Computed values

Y2ScGaN4 [Cm, no. 8] by PBEsol → lowest zone-center optical phonon frequency (negative if imaginary) 65.66 cm⁻¹
TiAl3 [I4/mmm], on the lattice of VAl3 by r²SCAN → lowest zone-center optical phonon frequency (negative if imaginary) 235.9 cm⁻¹
LaYO3 [P3m1, no. 156], +2% biaxial strain in the (0001) plane by PET-MAD-S 1.6 (machine-learned potential) → lowest zone-center optical phonon frequency (negative if imaginary) 107.5 cm⁻¹
TiTa4NbC6 [P3m1, no. 156] by PET-OMat-S (machine-learned potential) → lowest zone-center optical phonon frequency (negative if imaginary) 71.62 cm⁻¹
Cs2Pb2H3Br3 [Pmm2, no. 25] by SevenNet-l3i5 (machine-learned potential) (remark: doubtful: it relaxed to a cell whose proportions differ from the given one's by over 8%) → lowest zone-center optical phonon frequency (negative if imaginary) -360.2 cm⁻¹
K5Cl4I [P4/mmm, no. 123] by PBE → lowest zone-center optical phonon frequency (negative if imaginary) -38.80 cm⁻¹
α-Ti [P63/mmc, no. 194], +0.8% biaxial strain in the (0001) plane by MEAM (force field) → lowest zone-center optical phonon frequency (negative if imaginary) 172.6 cm⁻¹
Ba3AlPO7 [P63mc, no. 186] by SevenNet-0 (machine-learned potential) → lowest zone-center optical phonon frequency (negative if imaginary) -63.75 cm⁻¹
Pb2Pd [I4/mmm, no. 139] by rev-vdW-DF2 → lowest zone-center optical phonon frequency (negative if imaginary) 45.78 cm⁻¹
Pd6Ge2Si [P-6, no. 174] by PET-OMat-S (machine-learned potential) → lowest zone-center optical phonon frequency (negative if imaginary) 32.12 cm⁻¹
In3GaSb2P2 [Cmm2, no. 35], at 4 GPa by PBEsol → lowest zone-center optical phonon frequency (negative if imaginary) 32.93 cm⁻¹
ZrMoN2 [Pmm2, no. 25] by SevenNet-0 (machine-learned potential) → lowest zone-center optical phonon frequency (negative if imaginary) 126.7 cm⁻¹
WAsBr, sheet, +2% biaxial strain in its plane by PBEsol → lowest zone-center optical phonon frequency (negative if imaginary) 141.0 cm⁻¹
alpha-Si3N4, -1.2% biaxial strain in the (0001) plane by PBEsol → lowest zone-center optical phonon frequency (negative if imaginary) 189.0 cm⁻¹, mean electronic dielectric constant ε_∞ 4.315 [measured: unstrained Si3N4 (phase not stated): electronic permittivity 4]
NbGaP [P-62m, no. 189] by MACE-MPA-0 (machine-learned potential) → lowest zone-center optical phonon frequency (negative if imaginary) 91.35 cm⁻¹
RuSe2 [Pa-3, no. 205] by PET-OMat-S (machine-learned potential) → lowest zone-center optical phonon frequency (negative if imaginary) 118.8 cm⁻¹
GeSi11 [Pmm2, no. 25], +2% uniaxial strain along [010] by MACE-MPA-0 (machine-learned potential) → lowest zone-center optical phonon frequency (negative if imaginary) 90.15 cm⁻¹
rutile SnO2, -1% biaxial strain in the (110) plane by PBEsol → lowest zone-center optical phonon frequency (negative if imaginary) 88.45 cm⁻¹
beta-GaSe [P63/mmc, no. 194], -0.75% biaxial strain in the (0001) plane by PET-MAD-S 1.6+D3(BJ) (machine-learned potential) → lowest zone-center optical phonon frequency (negative if imaginary) 18.34 cm⁻¹
InAlPAs [R3m, no. 160], +3% biaxial strain in the (0001) plane, other dimensions held by PET-OMat-S (machine-learned potential) → lowest zone-center optical phonon frequency (negative if imaginary) 71.17 cm⁻¹
GaCdInO4 [R3m, no. 160], at 7.5 GPa by r²SCAN → lowest zone-center optical phonon frequency (negative if imaginary) 60.97 cm⁻¹
GaAlAs2 [P-4m2], on the lattice of GaAlP2 by PBE → lowest zone-center optical phonon frequency (negative if imaginary) 62.66 cm⁻¹, mean electronic dielectric constant ε_∞ 10.45
TlAu3NI [P3m1, no. 156] by PET-OMAD-S (machine-learned potential) → lowest zone-center optical phonon frequency (negative if imaginary) 23.92 cm⁻¹
Y3Ti2AlO9 [P-3m1, no. 164] by MACE-MPA-0 (machine-learned potential) → lowest zone-center optical phonon frequency (negative if imaginary) -215.3 cm⁻¹